trigonal LaPtSb in P3m1, #156 by PET-MAD-S 1.6 (machine-learned potential) (remark: doubtful) → B0 83 GPa
tetragonal NaMnSe2 in I-4m2, #119 by DFT-PBEsol → B0 37 GPa
orthorhombic Pd4Si in Cmmm, #65 by PET-MAD-S 1.6 (machine-learned potential) → B0 154 GPa; vs experiment: Pd4Si (amorphous): bulk modulus 182 GPa (298 K, metallic glass, derived from measured elastic constants)
TaTiW6 in P4/mmm by MACE-MPA-0 (machine-learned potential) → B0 314 GPa